First-principles data

We ran DFT-r2SCAN on the (11-20) surface of LiTl2GaF6 (P-3m1) (8.8 Å film) and found that its calculated direct band gap is 5.357 eV. We ran HISS on Sn2Ge3C(100) surface (Imm2) (9.7 Å thick layer) and found that its calculated direct band gap is 0.630 eV. When the (11-20) surface of Na4AgCl5 (R-3m) (4.0 Å film) is calculated with DFT-HSE06, the calculated direct band gap is 4.401 eV. We ran DFT-r2SCAN on ZrSeTe (P63mc) (remark: doubtful: the gap is so narrow that the bands may be crossed or inverted) and found that its calculated direct band gap is 0.642 eV. We ran r²SCAN+rVV10 on Sc2CS(11-20) surface (P63/mmc) (6.8 Å thick layer) and found that its calculated direct band gap is 1.264 eV. When a (001) thin film of MgAs2 (with a thickness of about 8 Å) is calculated with DFT-PBEsol, the calculated direct band gap is 1.109 eV. When the (10-10) surface of Cd6S2Se3Te (P31m) (6.4 Å film) is calculated with HSE12s, the calculated direct band gap is 2.690 eV. When ZrNbNO3 (P21) is calculated with HISS, the calculated direct band gap is 4.597 eV and the hole effective mass (harmonic mean over directions) is 1.560 m_e. We ran BLYP on CdZn2S3 (R3m) and found that its calculated direct band gap is 1.666 eV. We ran DFT (LDA) on the (11-20) face of barium silicofluoride (BaSiF6) (R-3m) (10.8 Å thick layer) and found that its calculated direct band gap is 7.159 eV. We ran HISS on CsKAgSb(110) surface (Ama2) (12.8 Å thick layer) (remark: doubtful: the gap is so narrow that the bands may be crossed or inverted) and found that its calculated direct band gap is 0.158 eV. When Ga3N2P(11-20) surface (P3m1) (6.8 Å thick layer) is calculated with DFT-HSE06, the calculated direct band gap is 1.783 eV. We ran DFT-r2SCAN on YGaF6(001) surface (Fm-3m) (8.1 Å thick layer) and found that its calculated direct band gap is 6.216 eV. When the (110) surface of SnGe2Si2 (C2/m) (8.0 Å film, hydrogen-capped) is calculated with N12, the calculated direct band gap is 1.747 eV. When MgAl2GeO6(100) surface (C2/c) (7.9 Å thick layer) is calculated with DFT-HSE06, the calculated direct band gap is 4.896 eV. We ran DFT-PBEsol on KIn2ClBr2(110) surface (I4/mmm) (12.9 Å thick layer) and found that its calculated direct band gap is 2.185 eV.